According to CHGNet 0.3.0 (machine-learned potential), ordered Cd0.5Hg0.5Te (space group P-4m2) (external pressure of 1 GPa) (remark: without LO-TO splitting) has a highest phonon wavenumber at q = 0 (without LO–TO splitting) of 126 cm^-1.

At the DFT-PBEsol level, CrSc2N2O2 (space group P-6m2) shows an E_f of -1.97 eV/atom.

At the DFT-PBE level, Al3As2Sb (space group I-4m2) shows a stiffness matrix element C13 of 43.89 GPa, a stiffness matrix element C33 of 91.59 GPa and a stiffness matrix element C44 of 44.30 GPa.

At the DFT-PBE level, AlGaO3 (space group R32) (ordered, space group R32, 29% unlike pairs) (remark: doubtful: it includes the strain energy of another functional's geometry) shows a relative energy vs. the R32 ordering with 71% heteroatomic pairs of -1.483 meV per atom.

At the DFT-PBEsol level, a 2D form of WTe2 shows a VBM depth below vacuum of 3.98 eV.

At the DFT-PBEsol level, Mo2WTaN4 (space group P3m1) (uniaxially strained by -1% along [0001]) shows an a-axis lattice constant of 2.857 angstrom, a lattice parameter c of 22.64 angstrom, a crystal density of 12.71 g/cc, an average nearest-neighbor distance of 2.166 angstrom, a d_min(Mo–first shell) of 2.149 angstrom and a maximum distance from Mo to its first-shell neighbors of 2.181 angstrom.

According to DFT-PBEsol, MgSnO3 (space group R32) has an average volume per atom of 11.3 Å^3/atom.

At the DFT-PBEsol level, L12 Ni3Ge (space group Pm-3m) (external pressure of 8 GPa) shows a lowest optical phonon frequency at Γ (imaginary shown as negative) of 186.7 cm^-1.

At the PET-MAD-S 1.6 (machine-learned potential) level, Ti2CSn MAX phase (space group P63/mmc) shows an average volume per atom of 15.0 Å^3/atom.

At the DFT (LDA) level, Nb2SSeTe2 (space group P3m1) (lattice fixed to that of Re2SSeTe2) shows a density of states within about 0.2 eV of the Fermi energy of 1.167 states/eV per atom.

At the DFT (LDA) level, CrNb2Hf2N5 (space group I4/mmm) (-2.4% isotropic strain within the (001) plane) shows a net magnetization of 0.22 Bohr magnetons per atom.

At the HSE06@PBE level, GaInAl2O6 (space group R3) shows a calculated minimum vertical band gap of 5.084 eV.

At the PET-OMat-S (machine-learned potential) level, Sc3Al2N5 (space group Immm) (+1% biaxial strain in the (001) plane, other dimensions held) shows an E(ε) − E(0) of 3.343 meV per atom and an average in-plane stress (tensile positive) of 5.048 GPa.

According to DFT-r2SCAN, Na2ZnSiO4 (space group Pc) (+2.4% biaxial strain in the (001) plane, other dimensions held) (remark: doubtful) has a hole effective mass m_h* harmonically averaged over directions of 4.671 m_e and an E(ε) − E(0) of 6.972 meV per atom.

According to DFT-PBEsol, ordered NiGe0.125Si0.875 (space group Pm) (uniaxially strained by +4.5% along [100]) (remark: doubtful) has an E(ε) − E(0) of 8.036 meV per atom.

According to SevenNet-l3i5 (machine-learned potential), VCsBr3 (space group P6_3/mmc) (+4.5% isotropic strain within the (10-10) plane) (remark: not the ground state) has an E(ε) − E(0) of 9.592 meV per atom and an average in-plane stress (tensile positive) of 0.953 GPa.

At the SevenNet-0 (machine-learned potential) level, Al2AsSb (space group R3m) (+0.8% biaxial strain in the (10-10) plane) shows an average volume per atom of 26.8 Å^3/atom.

At the PET-MAD-S 1.6 (machine-learned potential) level, Ru4NbTaTi2 (space group P4/mmm) (+0.8% isotropic strain within the (001) plane) shows an average volume per atom of 15.4 Å^3/atom.

At the DFT (LDA) level, Ag3Bi2SbS6 (space group P-3m1) (remark: without LO-TO splitting) shows a highest phonon wavenumber at q = 0 (without LO–TO splitting) of 255 cm^-1.

According to DFT-PBEsol, La4O3Se3 (space group P2/m) has a crystal density of 6.207 g/cc, an average nearest-neighbor distance of 2.570 angstrom, an a-axis lattice constant of 6.832 angstrom, a length of lattice vector b of 3.888 angstrom, a lattice parameter c of 8.584 angstrom and an angle between the a and c axes of the conventional cell of 99.56 °.

At the DFT-PBE level, RhIr (space group Pmm2) shows a density of states within about 0.4 eV of the Fermi energy of 1.172 states/eV per atom and an energy relative to the Pmmm ordering of -8.498 meV per atom.

According to DFT-PBEsol, Zn2BeSSe2 (space group P3m1) has a bulk modulus K of 72 GPa.

According to DFT-PBEsol, Ni3CoSi8 (space group C2/m) (uniaxially strained by +1% along [010]) has an a-axis lattice constant of 12.55 angstrom, a length of lattice vector b of 3.831 angstrom, a lattice parameter c of 6.522 angstrom, a crystal density of 4.952 g/cc, an average nearest-neighbor distance of 2.302 angstrom and a d_min(Ni–first shell) of 2.302 angstrom.

At the DFT-PBE level, ordered HgSe0.25Te0.75 (space group P-43m) shows a calculated band gap of 0.00 eV.